Computed values

r²SCAN + T-matrix and Boltzmann transport run on 3C-SiC in F-43m, Er on C's site, charge +3, Er relaxed off the site, like an interstitial beside a vacancy, no free-carrier scattering (remark: this method missed its lab check on dopants that give free carriers; the defect's scattering is probably a little low; may not be converged in the phonon mesh) finished: lattice thermal conductivity κ_L (300 K, 1e17 defects/cm³) = 500 W m⁻¹ K⁻¹, κ_L at room temperature with 1 × 10¹⁸ defects/cm³ = 465 W m⁻¹ K⁻¹, lattice thermal conductivity at room temperature for a defect concentration of 1 × 10¹⁹ cm⁻³ = 323 W m⁻¹ K⁻¹, lattice heat conductivity for 1 × 10²⁰ defects per cubic centimetre at room temperature = 119 W m⁻¹ K⁻¹